Calculated properties

tetragonal yttrium dicarbide (I4/mmm, No. 139), at 300 kelvin
functional: r2SCAN
remark: metallic, and in good metals electrons carry most of the heat; the lattice part leaves out scattering by electrons, so may be too high
electron thermal conductivity k_e at room temperature (WF law): 51 W/m-K
a-axis lattice thermal conductivity: 28 W/m-K
lattice thermal conductivity κ_l in the b direction: 28 W/m-K
lattice part of the thermal conductivity along c: 76 W/m-K